compound  space group  case  theory  remark  result
freestanding anatase (I41/amd) TiO2 (112) slab with 6 cation layers  -  HF uptake: 3 per 29 Å² per face  HSE06 on r2SCAN+rVV10 geometries  not checked against measurements; some molecules are loosely bound and turn easily; sensitive to the arrangement of H  abs(E_vac(top face) − E_vac(bottom face)) 0.01 eV; ΔIP vs. bare film (bulk VBM reference, mean of both surfaces) 0.02 eV
Q³ α-cristobalite SiO2(101) surface (4.9 SiOH nm⁻²)  -  band of the bend of OH bonded to Si (the highest in wavenumber of 3 such; one mode per cell) at the reacting site after the step Mo(CO)6 → Mo(CO)5* + CO, cell area 1.6 nm²  GGA-PBEsol  not checked against measurements; the product may have lower forms  infrared band strength per cell for out-of-plane polarisation 9.3 km/mol
Be-alloyed rock-salt MgO containing 1 Be in place of Mg per 16 formula units  -  (111) film clamped to the lattice of NbN, space group Cm, pseudocubic axes a ≤ b ≤ c  LDA  the same calculation in PBEsol on the r2SCAN+rVV10 structure missed its lab check  ε_∞ along a 3.22; clamped-ion permittivity along the b axis 3.23; optical-frequency dielectric constant for E ∥ c 3.23
Cr on W's site in free-standing monolayer 2H-WS2  -  -  r2SCAN+rVV10  -  stable charge state at midgap Fermi level 0.00 e
gas-phase electron-impact dissociative ionization e + TiCl3(NSi2H6) → TiCl3⁺ + NSi2H6 + 2e  -  -  ωB97M-V//ωB97X-D3(BJ)  not checked against measurements  minimum energy thermochemically required for the reaction at 0 K 12.73 eV
amorphous In-Ga-O with In:Ga = 1:5  -  Ga atom (neighbours O at 1.82, 1.84, 1.85 and 1.85 Å; nearest metal Ga at 3.01 Å; 4.63 Å from the defect) at an O vacancy (charge +1; the missing O was bonded to 1 In and 2 Ga; nearest metals Ga at 1.9 Å, In at 2.2 Å, Ga at 2.4 Å, Ga at 3.4 Å and Ga at 3.7 Å)  r²SCAN  not checked against measurements; a learned potential made the glass; this method's Ga and In couplings were 30 to 70% too small in two measured radicals; the isotropic part lacks core polarization; this form is never the stable one in HSE06  isotropic ⁶⁹Ga hyperfine interaction A_iso 59.0 MHz; smallest-magnitude principal value of the ⁶⁹Ga hyperfine tensor 57.2 MHz; ⁶⁹Ga hyperfine coupling A_yy (intermediate-magnitude principal value) 57.5 MHz; ⁶⁹Ga hyperfine principal value (largest in magnitude) 62.3 MHz
amorphous In-Ga-Zn oxide (In:Ga:Zn = 1:2:1)  -  O atom (bonded to 1 In and 2 Ga; 1.82 Å from the defect) at interstitial H (charge -1; as a hydroxyl; nearest metals Ga at 2.5 Å, Ga at 2.6 Å, Zn at 2.6 Å, In at 2.8 Å and Ga at 2.8 Å)  r²SCAN  not checked against measurements; a learned potential made the glass; it may ionize in a larger cell; metals trap two of the electrons, and in HSE06 such forms are almost never as stable as charge +1; without the cell's charged background, about 0.2 eV higher per unit of positive charge; with the core hole its sign may differ  O 1s XPS binding energy shift (initial-state approximation) referenced to the mean of all O sites in the defect-free film 0.09 eV; change in the atom's initial-state O 1s binding energy on introducing the defect 0.22 eV
*SiH2Cl2 → *SiH2Cl + *Cl on t-WSi2(112) (tetragonal phase, Si-terminated)  -  -  harmonic transition-state theory on RPBE//rev-vdW-DF2  -  300 °C reverse rate constant per site at unit coverages, log10(k/s⁻¹) -3.9; log10 of the reactive sticking probability at 300 °C -10.8
conversion of [Cu(C2H7NO)(H2O)2]⁺ plus C2H7NO to [Cu(C2H7NO)2]⁺ plus 2 H2O in aqueous medium  -  ligand, in any protonation state: ethanolamine  DLPNO-CCSD(T)/CBS//B3LYP-D4 plus ωB97M-V/SMD solvation with no outer waters  the same calculation in ωB97M-V/SMD missed its lab check; the method's mean absolute error on like measurements is 9.5 log units  log10 of the association constant at 25 °C 9.8
tetragonal (P42/nmc) phase of HfO2 doped with Gd on 6.25% of cation sites, with 1.56% of the O sites vacant for charge compensation  -  epitaxial constraint: polar phase (001), biaxial strain +2%, orientation of lowest energy for this phase, 1 SQS, Hf30Gd2O63  r²SCAN  not checked against measurements; the tetragonal cell is distorted, and is tetragonal only on average  shortest pseudocubic lattice parameter 5.096 angstrom; middle pseudocubic lattice parameter 5.150 angstrom; long-axis lattice parameter of the pseudocubic cell 5.372 angstrom
amorphous InGaZnO4  -  In atom (bonded to 6 O; to 5 O without the defect; 2.60 Å from the defect) at interstitial H (charge +1; as a hydroxyl; nearest metals Zn at 2.5 Å, Ga at 2.5 Å, In at 2.6 Å, Zn at 2.6 Å and In at 2.9 Å)  r²SCAN  not checked against measurements; a learned potential made the glass; includes a lasting rearrangement of the glass; without the cell's charged background, about 0.2 eV higher per unit of positive charge; with the core hole its sign may differ  In 1s XPS binding energy shift (initial-state approximation) referenced to the mean of all In sites in the defect-free film 0.14 eV; change in the atom's initial-state In 1s binding energy on introducing the defect 0.08 eV
non-crystalline In–Ga–Zn oxide with [In]:[Ga]:[Zn] = 1:1:4  -  O atom (bonded to 1 In and 3 Zn; 3.68 Å from the defect) at an O vacancy holding one H (charge -1; as H on metal; the missing O was bonded to 2 Ga and 1 Zn; nearest metals Ga at 1.8 Å, Zn at 1.9 Å, Ga at 2.7 Å, Ga at 3.1 Å and Ga at 3.4 Å)  r²SCAN  not checked against measurements; a learned potential made the glass; it may ionize in a larger cell; metals trap two of the electrons, and in HSE06 such forms are almost never as stable as charge +1; without the cell's charged background, about 0.2 eV higher per unit of positive charge; with the core hole its sign may differ  O 1s XPS binding energy shift (initial-state approximation) referenced to the mean of all O sites in the defect-free film -0.92 eV; change in the atom's initial-state O 1s binding energy on introducing the defect -0.07 eV
adsorbed H atom on the Si-terminated tetragonal MoSi2(112) surface precovered with 7.3 Si atoms/nm²  -  surface cell area 1.24 nm²  rev-vdW-DF2  this method missed its lab check on clean surfaces; the surface itself rearranges; the layer rearranges into a lower form than its reference; the search may have missed a lower arrangement of the layer  reaction energy of formation from gaseous H2 -0.42 eV; change in adsorption energy relative to the clean surface (positive = weaker binding) 0.10 eV
Si DB backed by three Si atoms near the Si(001)/Al2O3 interface  -  0.6 Å into the silicon from its lower (001) interface with Al2O3 (interface 2)  TASK  one site in one model; shallow levels aren't counted  stable charge state at the Si VBM 0.00 e; equilibrium defect charge for the Fermi level at E_C of Si -1 e
Re/1H-MoS2 free-standing monolayer with a four-S vacancy cluster made of two adjacent empty columns (one Re atom)  -  -  rev-vdW-DF2 on r2SCAN+rVV10 geometries  the same calculation in r2SCAN+rVV10 missed its lab check; a second code binds it more weakly  E_b at the lowest-energy site, relative to the free atom (positive = bound) 6.01 eV; saddle-point energy for passing through, measured from the free-atom limit -4.15 eV
gaseous LaI2(OH)  -  name: hydroxodiiodolanthanum  CCSD(T)//ωB97X-D3(BJ)  not checked against measurements; probably a little low, as the bonds to iodine come out too short  vertical electron affinity EA_v 1.19 eV; vertical photodetachment energy of the anion 1.34 eV
non-crystalline In–Ga–Zn oxide with [In]:[Ga]:[Zn] = 5:1:6  -  O atom (bonded to 1 In, 1 Ga and 1 Zn; 2.95 Å from the defect) at an O vacancy (charge +2; the missing O was bonded to 2 In and 2 Zn; nearest metals In at 2.5 Å, Zn at 2.6 Å, Zn at 2.6 Å, Zn at 2.6 Å and In at 2.7 Å)  HSE06 on r2SCAN geometries  such values missed their lab check; a learned potential made the glass  ¹⁷O quadrupolar coupling constant C_Q 5.19 MHz
bare Ru(0001)  -  Si atom (bonded to H and 3 Cl) of intact adsorbed SiHCl3, coverage 0.99 per nm²  PBEsol ΔSCF on r2SCAN+rVV10 geometries  its lab check passed, but had no case like this; at best metastable, as a reacted form is lower  Si 2p3/2 core-level binding energy (CLBE, Fermi-level reference, aligned to one measured peak) 102.74 eV
La4MgIr  F-43m  r2SCAN structure  PBEsol + Boltzmann transport with a constant mean free path  not checked against measurements  transverse Lorentz-force magnetoresistance Δρ/ρ (mean over three axes, B × MFP = 100 T nm) 3.2 %; transverse Lorentz-force magnetoresistance Δρ/ρ (mean over three axes, B × MFP = 1000 T nm) 92 %; longitudinal orbital MR (three-axis average, field × mean free path = 100 T nm) 1.3 %; longitudinal orbital MR (three-axis average, field × mean free path = 1000 T nm) 14 %
ordered Hf0.5Zr0.5O2  P2_1, monoclinic  C_O, ordered alloy, 2a site coordinated by 2 Zr, 2 Hf and 4 O at an average distance of 2.38 Å  G0W0@r2SCAN + r2SCAN relaxation energies  the host's gap may be too narrow; not converged with the cell's size; not checked against measurements  charge-state transition level (+3/+1) referenced to the VBM 2.97 eV; charge-state transition level (-1/-2) referenced to the VBM 3.01 eV
the gas-phase reaction P(SiMe3)3 → P(SiMe3)2 + SiMe3  -  -  ωB97M(2)//PBE0-D3(BJ)  -  bond dissociation energy at 298 K (as an enthalpy) 337.7 kJ/mol
reaction 2 Ni(Me-amd)2(g) + SiH3CH3(g) → Ni2Si(s) + 2 HMe-amd(g) + 2 CH3NCCH2(g) + 2 CH2NH(g) + 3/2 H2(g) + CH3(g)  -  HMe-amd: N,N'-dimethylacetamidine, Me-amd: N,N'-dimethylacetamidinate  optB88-vdW//rev-vdW-DF2  this method missed its lab check, putting depositions too far uphill  electronic reaction energy ΔE_r 3.88 eV; ΔG at 200 °C with each gas at 1 bar -0.58 eV; ΔG at 300 °C with each gas at 1 bar -1.42 eV; ΔG at 400 °C with each gas at 1 bar -2.25 eV
wurtzite AlN with Sc on 45.8% of the cation sites  -  stress-free, one quasi-random Al26Sc22N48 cell  r2SCAN+rVV10  -  density (ρ) 3.439 g cm⁻³; effective frequency of polar phonons polarised perpendicular to c 599 1/cm; effective polar optical phonon frequency parallel to the c axis 438 1/cm
gas-phase dissociation Ru(OMe)⁺ → Ru⁺ + OCH3  -  -  ωB97M-V//ωB97X-D3(BJ)  not checked against measurements; an atom's spin-orbit lowering may be too small  energy change on dissociation at 0 K 2.46 eV
otherwise H-covered Si(001)-2×1, with its top two layers of Ge  -  reaction Cl* + H* → HCl(g) (recombinative desorption; both atoms leave one Ge atom) with both atoms from the first of two neighbouring top atoms that aren't dimerised (GeH-Cl and GeH-H), 2.36 nm² surface cell  r2SCAN+rVV10  not checked against measurements  reaction energy to the separated products 1.41 eV; reaction energy ΔE before by-product desorption, products adsorbed 1.19 eV; product desorption energy 0.21 eV
GaN (gallium(III) nitride)  -  Sr_Ga, N↑ − N↓ equivalent to 2 μB at q = +1 and 1 μB at q = 0  r2SCAN + one-dimensional multiphonon theory with HSE06 coupling  the carrier changes its orbital on the way; one charge would lose its carrier to a band; such values missed their lab check badly, and real capture can be far faster  direct MPE hole capture cross section at 300 K (initial charge 0) 2.9e-17 cm²
monoclinic HfO2(010) sandwiched between W(110) electrodes with 5.6 additional O atoms/nm²  -  W atom (bonded to 1 Cl at 2.58 Å and 10 W at 2.59 to 3.21 Å; bonded to the added Cl; in the electrode's outer plane) at Cl on O's site (2.1 Å into the monoclinic HfO2(010) from the electrode's outer plane) in a stack  r2SCAN ΔSCF  atoms' shifts narrowly missed their lab check; one small model of the interface; includes a wider rearrangement of the stack; atoms move off their sites  W 4f core-level shift relative to the same atom in the defect-free structure -0.47 eV
gas-phase electron-impact dissociative ionization Mg(OAc) + e⁻ → Mg⁺ + OAc + 2e⁻  -  -  r2SCAN-D4//ωB97X-D3(BJ)  not checked against measurements  minimum energy thermochemically required for the reaction at 0 K 10.95 eV
scission of surface-bound H2 to 2 surface-bound H atoms on the Al/Ni termination of NiAl(110)  -  -  harmonic transition-state theory on RPBE//rev-vdW-DF2  DFT didn't follow the whole path  decadic logarithm of the forward rate coefficient in s⁻¹ at 200 °C 6.9; decadic logarithm of the forward rate coefficient in s⁻¹ at 300 °C 7.5; decadic logarithm of the forward rate coefficient in s⁻¹ at 400 °C 7.9; 300 °C reverse rate constant per site at unit coverages, log10(k/s⁻¹) 7.3; log10 of the reactive sticking probability at 300 °C -4.6
isolated neutral P–Ba atom pair  -  most stable electronic state found within the spin-unrestricted approach  scalar-relativistic r2SCAN  -  expectation value of the S² operator with the atoms 2 Å apart 0.76; expectation value of the S² operator with the atoms 2.2 Å apart 0.76; expectation value of the S² operator with the atoms 2.4 Å apart 0.76
gas-phase dissociation Si2H5(NiPr2)⁻ → SiH3SiH2NCH(CH3)2⁻ + iPr  -  parent molecule: (diisopropylamino)disilane  ωB97M-V//ωB97X-D3(BJ)  not checked against measurements; the ion is at best metastable  energy change on dissociation at 0 K 0.72 eV
the gas-phase dissociative electron attachment e⁻ + BO → B⁻ + O  -  -  CCSD(T)//ωB97X-D3(BJ)  not checked against measurements  minimum energy thermochemically required for the reaction at 0 K 7.94 eV